Computed values

Compound	Symmetry	Functional	Result
Rh6BSb2	C2/m, #12	r2SCAN meta-GGA	Drude plasma energy ħΩ_p 2.47 eV; Fermi velocity v_F (rms) 2.16 ×10⁵ m/s; ρλ 18.6 ×10⁻¹⁶ Ω m²; lowest plasma frequency ω_p 2.36 eV; ω_p,max 2.65 eV; product of resistivity and electron mean free path along the most favourable axis 16.4 ×10⁻¹⁶ Ω m²
Hf4Zr2Ga3N3	C2/c	r2SCAN meta-GGA	Drude plasma energy ħΩ_p 3.57 eV; Fermi velocity v_F (rms) 5.03 ×10⁵ m/s; ρλ 20.6 ×10⁻¹⁶ Ω m²; lowest plasma frequency ω_p 3.09 eV; ω_p,max 3.80 eV; product of resistivity and electron mean free path along the most favourable axis 19.2 ×10⁻¹⁶ Ω m²
Sc3IrAg2	Cmmm, #65	r2SCAN meta-GGA	Drude plasma energy ħΩ_p 4.18 eV; Fermi velocity v_F (rms) 4.58 ×10⁵ m/s; ρλ 13.7 ×10⁻¹⁶ Ω m²; lowest plasma frequency ω_p 3.90 eV; ω_p,max 4.39 eV; product of resistivity and electron mean free path along the most favourable axis 11.6 ×10⁻¹⁶ Ω m²
HfTaRu2	Fm-3m, #225	r2SCAN meta-GGA	Drude plasma energy ħΩ_p 5.11 eV; Fermi velocity v_F (rms) 4.45 ×10⁵ m/s; ρλ 9.67 ×10⁻¹⁶ Ω m²; transport spin polarization 14 %
Sr2Ag4Sn3Bi	P-4m2, #115	r2SCAN meta-GGA	Drude plasma energy ħΩ_p 4.04 eV; Fermi velocity v_F (rms) 6.44 ×10⁵ m/s; ρλ 20.5 ×10⁻¹⁶ Ω m²; lowest plasma frequency ω_p 3.69 eV; ω_p,max 4.20 eV; product of resistivity and electron mean free path along the most favourable axis 18.5 ×10⁻¹⁶ Ω m²
CaLa2InN	P4/mmm	r²SCAN+rVV10	Drude plasma energy ħΩ_p 1.81 eV; Fermi velocity v_F (rms) 3.41 ×10⁵ m/s; ρλ 54.1 ×10⁻¹⁶ Ω m²; lowest plasma frequency ω_p 1.73 eV; ω_p,max 1.85 eV; product of resistivity and electron mean free path along the most favourable axis 52.0 ×10⁻¹⁶ Ω m²
europium monosilicide (EuSi)	Cmcm, #63	r2SCAN meta-GGA	Drude plasma energy ħΩ_p 2.38 eV; Fermi velocity v_F (rms) 2.67 ×10⁵ m/s; ρλ 26.9 ×10⁻¹⁶ Ω m²; lowest plasma frequency ω_p 1.71 eV; ω_p,max 3.07 eV; product of resistivity and electron mean free path along the most favourable axis 17.1 ×10⁻¹⁶ Ω m²
YGaSi	P6_3/mmc, #194	r2SCAN meta-GGA	Drude plasma energy ħΩ_p 2.76 eV; Fermi velocity v_F (rms) 5.50 ×10⁵ m/s; ρλ 37.9 ×10⁻¹⁶ Ω m²; lowest plasma frequency ω_p 2.37 eV; ω_p,max 2.93 eV; product of resistivity and electron mean free path along the most favourable axis 34.7 ×10⁻¹⁶ Ω m²
Zr5Au4In	P4/mmm, #123	r2SCAN meta-GGA	Drude plasma energy ħΩ_p 5.15 eV; Fermi velocity v_F (rms) 4.81 ×10⁵ m/s; ρλ 9.65 ×10⁻¹⁶ Ω m²; lowest plasma frequency ω_p 4.03 eV; ω_p,max 5.63 eV; product of resistivity and electron mean free path along the most favourable axis 7.99 ×10⁻¹⁶ Ω m²
IrCu5Ga2	Pbam, #55	r2SCAN meta-GGA	Drude plasma energy ħΩ_p 4.46 eV; Fermi velocity v_F (rms) 5.56 ×10⁵ m/s; ρλ 15.0 ×10⁻¹⁶ Ω m²; lowest plasma frequency ω_p 3.80 eV; ω_p,max 5.46 eV; product of resistivity and electron mean free path along the most favourable axis 10.7 ×10⁻¹⁶ Ω m²
Zr2Cu4Zn5	Fmmm	r2SCAN meta-GGA	Drude plasma energy ħΩ_p 3.09 eV; Fermi velocity v_F (rms) 4.61 ×10⁵ m/s; ρλ 25.4 ×10⁻¹⁶ Ω m²; lowest plasma frequency ω_p 2.27 eV; ω_p,max 3.59 eV; product of resistivity and electron mean free path along the most favourable axis 19.0 ×10⁻¹⁶ Ω m²
Ir2HfAl	I4/mmm, #139	r2SCAN meta-GGA	Drude plasma energy ħΩ_p 5.31 eV; Fermi velocity v_F (rms) 9.62 ×10⁵ m/s; ρλ 16.8 ×10⁻¹⁶ Ω m²; lowest plasma frequency ω_p 1.34 eV; ω_p,max 9.00 eV; product of resistivity and electron mean free path along the most favourable axis 5.87 ×10⁻¹⁶ Ω m²